Task: estimate the r2SCAN result for tetragonal Be3Ni (space group I4/mmm, #139).
Answer: density 4.26 g/cm³, energy above competing phases 12 meV/atom, cohesive energy 4.30 eV/atom and states at Fermi level 0.23 per eV per atom

Task: estimate the r2SCAN result for trigonal NaSi2 (space group P-3m1, #164).
Answer: density 2.00 g/cm³, energy above competing phases 95 meV/atom, cohesive energy 3.42 eV/atom and states at Fermi level 0.35 per eV per atom
In experiments on NaSi2 (tetragonal), the density is 1.32 g/cm³.

Task: estimate the r2SCAN+U result for monoclinic VB2O4 (space group C2/c, #15).
Answer: density 4.04 g/cm³ and energy above competing phases -21 meV/atom

Q: What does r2SCAN+U give for rhombohedral AlCo3Cu4O8 (space group R-3m, #166)?
A: The density is 6.17 g/cm³ and the energy above competing phases is -3 meV/atom.

Q: What does r2SCAN give for WNiB (space group P-62m)?
A: The density is 13.65 g/cm³, the energy above competing phases is 105 meV/atom, the cohesive energy is 6.55 eV/atom and the states at Fermi level is 0.58 per eV per atom.

Q: What does r2SCAN give for cubic Y6CaO6N2 (space group Fm-3m, #225)?
A: The density is 5.30 g/cm³, the energy above competing phases is 108 meV/atom, the cohesive energy is 6.57 eV/atom and the states at Fermi level is 0.16 per eV per atom.

Q: What does r2SCAN+rVV10 give for tetragonal SnSe2 (space group I-42d, #122)?
A: The density is 5.03 g/cm³ and the cohesive energy is 3.33 eV/atom.
In experiments on SnSe2 (P-3m1), the cohesive energy is 3.03 eV per atom (heats of formation). In experiments on SnSe2 (trigonal, P-3m1), the density is 6.01 g/cm³.

Q: What does r2SCAN give for monoclinic ZrSi2O6 (space group C2/c, #15)?
A: The density is 3.50 g/cm³, the energy above competing phases is 58 meV/atom and the cohesive energy is 6.77 eV/atom.

Q: What does r2SCAN give for orthorhombic Si2ON2 (space group Imm2, #44)?
A: The density is 2.78 g/cm³, the energy above competing phases is 35 meV/atom and the cohesive energy is 6.15 eV/atom.
Experiment gives Si2ON2 (Cmc21) a density of 2.8 g/cm³ (theoretical (fully dense) density).

Task: estimate the r2SCAN+U result for orthorhombic Pd15FeO16 (space group Fmmm, #69).
Answer: density 7.92 g/cm³, energy above competing phases 28 meV/atom and states at Fermi level 0.17 per eV per atom

Q: What does r2SCAN give for rhombohedral Re3H (space group R-3c, #167)?
A: The density is 20.30 g/cm³ and the states at Fermi level is 0.42 per eV per atom.

Task: estimate the r2SCAN+U result for RbCrV3O8 (space group Cm).
Answer: density 4.73 g/cm³ and energy above competing phases 18 meV/atom